Computed values

formula, symmetry, system, lab value, method, calculated band gap E_g [eV]
Li2ZnTi3O8, P213, -0.8% biaxial strain in the (001) plane, -, HSE06, 4.93
paramontroseite VO2, -, "ε_[001] = +2%, uniaxial", "unstrained VO2 (phase not stated): band gap = 0.67 eV (semiconducting state, below transition)", PBEsol, 0.00